r²SCAN predicts that tetragonal Co3La2As4 (P-4m2, #115) has a V_zz at the La nucleus of 2.32 ×10²¹ V/m², an asymmetry parameter of the electric field gradient at La of 0.91, a magnitude of e²qQ/h at the La site of 11.6 MHz and a maximum lanthanum nuclear quadrupole resonance (NQR) frequency of 2.26 MHz.

r²SCAN gives triclinic ordered TiGe0.125Si0.875 (P-1, #2) a V_zz at the Ge nucleus of -3.92 ×10²¹ V/m², an asymmetry parameter of the electric field gradient at Ge of 0.62, a magnitude of e²qQ/h at the Ge site of 18.6 MHz and a maximum germanium nuclear quadrupole resonance (NQR) frequency of 3.00 MHz.

r²SCAN predicts that trigonal PtRu2 (P-3m1, #164) has a V_zz at the Ru nucleus of 1.94 ×10²¹ V/m², an asymmetry parameter of the electric field gradient at Ru of 0.00, a magnitude of e²qQ/h at the Ru site of 21.6 MHz and a maximum ruthenium nuclear quadrupole resonance (NQR) frequency of 6.48 MHz.

r²SCAN predicts that tetragonal AlPd5Sc (P4/mmm, #123) has a V_zz at the Sc nucleus of -0.66 ×10²¹ V/m², an asymmetry parameter of the electric field gradient at Sc of 0.00, a magnitude of e²qQ/h at the Sc site of 3.50 MHz, a maximum scandium nuclear quadrupole resonance (NQR) frequency of 0.751 MHz, a V_zz at the Al nucleus of -0.56 ×10²¹ V/m² and an asymmetry parameter of the electric field gradient at Al of 0.00.

r²SCAN gives rhombohedral Ga2Zn15Sr2 (R-3m, #166) a V_zz at the Sr nucleus of 0.15 ×10²¹ V/m², an asymmetry parameter of the electric field gradient at Sr of 0.00, a magnitude of e²qQ/h at the Sr site of 1.10 MHz, a maximum strontium nuclear quadrupole resonance (NQR) frequency of 0.183 MHz, a V_zz at the Ga nucleus of -6.08 ×10²¹ V/m² and an asymmetry parameter of the electric field gradient at Ga of 0.00.

r²SCAN+rVV10 gives rhombohedral SnPu3K3S8 (R-3m, #166) a V_zz at the K nucleus of -1.80 ×10²¹ V/m², an asymmetry parameter of the electric field gradient at K of 0.10, a magnitude of e²qQ/h at the K site of 2.62 MHz, a maximum potassium nuclear quadrupole resonance (NQR) frequency of 1.31 MHz, a V_zz at the Sn nucleus of -0.92 ×10²¹ V/m² and an asymmetry parameter of the electric field gradient at Sn of 0.00.

r²SCAN predicts that orthorhombic Zn3LaP3 (Pnma, #62) has a V_zz at the La nucleus of 6.51 ×10²¹ V/m², an asymmetry parameter of the electric field gradient at La of 0.64, a magnitude of e²qQ/h at the La site of 32.4 MHz and a maximum lanthanum nuclear quadrupole resonance (NQR) frequency of 6.65 MHz.

r²SCAN+rVV10 gives C14H18Cl2N2S2 (P21/c) a V_zz at the N nucleus of 2.27 ×10²¹ V/m², an asymmetry parameter of the electric field gradient at N of 0.44, a magnitude of e²qQ/h at the N site of 1.12 MHz, a maximum nitrogen nuclear quadrupole resonance (NQR) frequency of 0.967 MHz, a V_zz at the S nucleus of -26.8 ×10²¹ V/m² and an asymmetry parameter of the electric field gradient at S of 0.62.